{"compound": "IrNi5", "space_group": "Cm", "system": "(010) surface, 7.6 Å film", "method": "hybrid DFT (HSE06)", "DOS within ~0.2 eV of EF [states/eV per atom]": 0.258, "spin polarization near the Fermi level [%]": -12.25, "largest atomic spin magnetic moment [μB]": 1.225}
{"compound": "cubic CuTeSe", "space_group": "P213", "system": "(001)-oriented surface, 12.6-Å-thick slab", "method": "DFT (LDA)", "remark": "doubtful: it includes the strain energy of another functional's geometry", "surface energy per unit area [J m-2]": 0.36}
{"compound": "hexagonal Ti4GaC2Se", "space_group": "P-6m2", "system": "(11-20)-oriented surface, 6.3-Å-thick slab", "method": "PET-MAD-S 1.6 (machine-learned potential)", "surface energy per unit area [J m-2]": 2.16}
{"compound": "monoclinic Cu2HfS3", "space_group": "P21/m", "system": "(010)-oriented surface, 5.5-Å-thick slab", "method": "DFT (r2SCAN)", "electron affinity χ [eV]": 4.85}